Task: estimate the r²SCAN+rVV10 result for the (11-20) surface plane of rhombohedral TaCu3Te3Se (R3m, #160) (Te-terminated, with a half-occupied layer of Cu and CuTaTeSe beneath).
Answer: surface energy 0.72 J/m2

Q: What does DFT (r2SCAN) give for the (0001) surface plane of rhombohedral HfPdF6 (R-3, #148) (terminated by a half-occupied layer of Pd, with 3 F beneath)?
A: The surface energy is 0.52 J/m2.

Q: What does DFT (r2SCAN) give for the (101) surface plane of orthorhombic Pr6N3S4Br (Pnma, #62) (terminated by S (out of PrNS), with Pr, Pr, S, N, Pr2NS2, S, Pr, PrN (out of PrNS) and Pr beneath)?
A: The surface energy is 0.83 J/m2.

Q: What does DFT (r2SCAN) give for the (001) surface plane of monoclinic Rh2NiSe4 (C2/m, #12) (terminated by a half-occupied layer of Se, with a half-occupied layer of Ni, a half-occupied layer of Se and Rh beneath)?
A: The surface energy is 0.67 J/m2.

Q: What does DFT (r2SCAN) give for the (111) surface plane of cubic GaMnRh2 (Fm-3m, #225) (terminated by a half-occupied layer of Mn, with Rh beneath)?
A: The surface energy is 2.26 J/m2.

Q: What does DFT (r2SCAN) give for the (101) surface plane of tetragonal CaSr2BN3 (P4/mmm, #123) (terminated by a half-occupied layer of Ca, with Sr beneath)?
A: The surface energy is 1.00 J/m2.

Q: What does r²SCAN+rVV10 give for the (100) surface plane of monoclinic C16H12CoN6S2 (C2/c, #15) (terminated by a half-occupied layer of H, with H, C, C, H, C, C, a half-occupied layer of H and C beneath)?
A: The surface energy is 0.15 J/m2.

Q: What does r²SCAN+rVV10 give for the (10-10) surface plane of hexagonal BiAgSr (P63/mmc, #194) (terminated by a half-occupied layer of Sr, with AgBi beneath)?
A: The surface energy is 0.98 J/m2.

Task: estimate the DFT (r2SCAN) result for the (01-12) surface plane of rhombohedral Sc2N (R-3m, #166) (Sc-terminated, with Sc and 2 N beneath).
Answer: surface energy 1.55 J/m2

Q: What does DFT (r2SCAN) give for the (011) surface plane of orthorhombic ScMnZnS4 (Imma, #74) (terminated by a half-occupied layer of Mn, with Zn beneath)?
A: The surface energy is 0.57 J/m2.

Q: What does DFT (r2SCAN) give for the (101) surface of Hf2Ga (I4/mcm) (ending in Hf over Ga)?
A: The surface energy is 1.99 J/m2.

Task: estimate the r²SCAN+U result for the (11-1) surface plane of monoclinic Mn2O4B (P21/c, #14) (O-terminated, with OB beneath).
Answer: surface energy 0.78 J/m2

Task: estimate the DFT (r2SCAN) result for the (110) surface plane of orthorhombic Sc4O (Cmce, #64) (terminated by a half-occupied layer of O, with 2 Sc beneath).
Answer: surface energy 1.38 J/m2

Task: estimate the DFT (r2SCAN) result for the (101) surface plane of tetragonal Rh2ScGe (I4/mmm, #139) (terminated by a half-occupied layer of Sc, with Rh beneath).
Answer: surface energy 1.87 J/m2

Q: What does DFT (r2SCAN) give for the (001) surface plane of orthorhombic Ta2ZrC3 (Immm, #71) (terminated by a half-occupied layer of ZrC, with TaC beneath)?
A: The surface energy is 2.45 J/m2.

Task: estimate the r²SCAN+rVV10 result for the (100) surface plane of monoclinic bismuth disulfide (P21, #4) (Bi-terminated, with S beneath).
Answer: surface energy 0.56 J/m2

Q: What does DFT (r2SCAN) give for the (112) surface of SrNi2Si2 (Cmcm) (ending in Si over Sr)?
A: The surface energy is 1.16 J/m2.

Q: What does DFT (r2SCAN) give for the (110) surface of GdMn4Al8 (I4/mmm) (ending in half a plane of Mn over 2 Al)?
A: The surface energy is 1.76 J/m2.

Task: estimate the DFT (r2SCAN) result for the (111) surface of Pt2CuIn (P4/mmm) (ending in Pt2CuIn over Pt2CuIn).
Answer: surface energy 1.34 J/m2

Q: What does DFT (r2SCAN) give for the (10-11) surface plane of hexagonal Pt5Ca (P6/mmm, #191) (terminated by a half-occupied layer of Pt, with Pt and CaPt2 beneath)?
A: The surface energy is 1.80 J/m2.

Q: What does DFT (r2SCAN) give for the (001) surface of Ag3SnP7 (P21/m) (ending in 3 Ag over 3 P)?
A: The surface energy is 0.51 J/m2.

Task: estimate the DFT (r2SCAN) result for the (01-12) surface plane of rhombohedral Ni3Mg2P (R-3m, #166) (terminated by a half-occupied layer of NiP, with Mg beneath).
Answer: surface energy 1.49 J/m2

Task: estimate the DFT (r2SCAN) result for the (001) surface plane of Ruddlesden–Popper Sn2Ba3O7 (O-terminated, with Ba beneath).
Answer: surface energy 0.54 J/m2

Task: estimate the r²SCAN+rVV10 result for the (10-2) surface plane of monoclinic C5H10ErNO8 (P21, #4) (terminated by H (out of HO), with H, O (out of 3 O), H2N (out of H4NO), a half-occupied layer of C, CH, H, H (out of CHO), O (out of HO2), HO (out of HO2), CO (out of CHO), a half-occupied layer of C, H2O (out of H4NO), 2 O (out of 3 O), Er, C, O (out of HO) and HO beneath).
Answer: surface energy 0.39 J/m2